First-principles data

With PBEsol, we obtain for tetragonal barium dioxide (space group I4/mmm) an enthalpy of formation of -1.94 eV/atom. When it is measured, the formation enthalpy is -629.7 kJ/mol (298 K).
Calculations on Au1 Cu1 Ni6 (space group P2/c) (2/2 superlattice) with LDA (remark: doubtful: differences from other cells or methods may come from unequal k-meshes, smearings or other settings) yield a net magnetization of 0.38 μ_B/atom.
Calculations on Ir4 Rh1 (space group I4/m) with PET-OMat-S (machine-learned potential) yield a volume of 14.4 Å³/atom.
With mBEEF, we obtain for B4 Co3 Ir3 Sc2 (space group P6/mmm) (1/1 superlattice) a theoretical energy band gap of 0.00 eV.